DFT results

## 4H-silicon carbide, defect pair of a carbon-site vacancy and a substitutional fluorine impurity at the carbon site (VC–FC), 4H polytype, charge 0, spin 1/2, on the quasi-cubic site of C and the quasi-cubic site of C, about C1 symmetry, nucleus: F with 2 Si at 1.80 to 1.86 Å, part of the defect, 2.57 Å from the atom with the most spin
PBEsol on HSE06 geometries results
remark: in a test radical the isotropic part was over 25% off the all-electron value
isotropic ¹⁹F hyperfine coupling constant: 1243 MHz
anisotropic ¹⁹F hyperfine constant b (A∥ = a + 2b): 40.1 MHz

## α-quartz silica, defect pair of a substitutional magnesium impurity at the silicon site and a substitutional fluorine impurity at the oxygen site (MgSi–FO), charge 0, spin 1/2, about C1 symmetry, nucleus: F with 1 Si at 1.63 Å and 1 Mg at 1.95 Å, part of the defect, 2.98 Å from the atom with the most spin
r2SCAN on HSE06 geometries results
remark: HSE06, which gave the structure, may spread the hole too far; in a test radical the isotropic part was over 25% off the all-electron value
isotropic ¹⁹F hyperfine coupling constant: -4.00 MHz
anisotropic ¹⁹F hyperfine constant b (A∥ = a + 2b): 1.80 MHz

## monoclinic HfO2 in P21/c, F on O's site next to F on O's site, charge -1, spin 1/2, on the O site with 3 Hf at a mean 2.08 Å and the O site with 3 Hf at a mean 2.08 Å, about C1 symmetry, nucleus: F with 2 Hf at 2.16 to 2.17 Å, 1 F at 2.28 Å and 2 O at 2.44 to 2.47 Å, part of the defect, 2.96 Å from the atom with the most spin
HSE06 results
remark: in a test radical the isotropic part was over 25% off the all-electron value
isotropic ¹⁹F hyperfine coupling constant: 24.3 MHz
anisotropic ¹⁹F hyperfine constant b (A∥ = a + 2b): 5.78 MHz

## monoclinic IGZO (InGaZnO₄) in P2/m, defect pair of fluorine at an interstitial site and a substitutional magnesium impurity at the zinc site (Fᵢ–Mg_Zn), Ga and Zn ordered in rows, charge 0, spin 1/2, about C1 symmetry, nucleus: F with 1 Ga at 1.85 Å and 1 Mg at 1.88 Å, part of the defect, 2.26 Å from the atom with the most spin
r2SCAN on HSE06 geometries results
remark: a lower, rearranged state exists; in a test radical the isotropic part was over 25% off the all-electron value
isotropic ¹⁹F hyperfine coupling constant: 65.7 MHz
anisotropic ¹⁹F hyperfine constant b (A∥ = a + 2b): 76.4 MHz